Formula & Space group & Case & Method & Result & observed \\
\hline
ordered GaSb$_{0.75}$P$_{0.25}$ & P$\bar{4}$3m & - & r2SCAN & lattice parameter along the a axis 5.962 Å & - \\
ordered Ta$_{2}$Se$_{0.5}$S$_{0.5}$ & P4mm & substitutional phosphorus impurity at the sulfur site (PS), 1 in 4 & PBEsol & lattice parameter along the a axis 3.328 Å; lattice parameter c 9.334 Å; average distance from the dopant site to its 5 nearest neighbors 2.566 Å; change in cell volume per atom -0.993 % & - \\
HgCdSeTe & P3m1 & substitutional gallium impurity at the cadmium site (GaCd), 1 in 9 & PBEsol & lattice parameter along the a axis 4.470 Å; lattice parameter c 7.259 Å; average distance from the dopant site to its 4 nearest neighbors 2.595 Å; change in cell volume per atom -0.270 % & - \\
ZrSn2SSe5 & P3m1 & Bi substituting for Sn (site 2 of 2), 1 in 8 & PBE+D3(BJ) & lattice parameter along the a axis 3.797 Å; lattice parameter c 18.13 Å; average distance from the dopant site to its 6 nearest neighbors 2.830 Å; change in cell volume per atom 0.976 % & - \\
Ru$_{7}$Mo & Cmm2 & substitutional tungsten impurity at the molybdenum site (WMo), 1 in 4 & PBEsol & lattice parameter along the a axis 5.418 Å; lattice parameter b 8.551 Å; lattice parameter c 4.685 Å; average distance from the dopant site to its 12 nearest neighbors 2.683 Å; change in cell volume per atom 0.113 % & - \\
AcCl$_{3}$ & P6$_{3}$/m & - & r2SCAN & lattice parameter along the a axis 7.710 Å; lattice parameter c 4.567 Å & a = 7.64, c = 4.56 Å (hexagonal) \\
ZnCuAsBr & R3m & - & PBE+D3(BJ) & lattice parameter along the a axis 3.856 Å; lattice parameter c 20.98 Å; density ρ 5.233 g/cm³; ⟨d$_{NN}$⟩ 2.418 Å; mean interlayer d-spacing 6.993 Å & - \\
Zr6CN5 & C2/m & - & PBE & lattice parameter along the a axis 10.33 Å; lattice parameter b 4.620 Å; lattice parameter c 6.534 Å; density ρ 7.066 g/cm³; ⟨d$_{NN}$⟩ 2.296 Å; β angle of the conventional unit cell 108.4 ° & - \\